First-principles data

CoGeSe [P21/c], (001) surface, no spin by r2SCAN+rVV10 -> surface energy γ 1.20 J m-2
TlMoReO7 [Cmc21], (130) surface by r2SCAN+U+rVV10 (remark: perhaps lowered by a distortion) -> surface energy γ 0.44 J m-2
(102)-oriented chalcopyrite lithium indium telluride surface by r2SCAN+rVV10 -> surface energy γ 0.45 J m-2
(110)-oriented wurtz-stannite Ag₂CdSiS₄ surface by r²SCAN -> surface energy γ 0.28 J m-2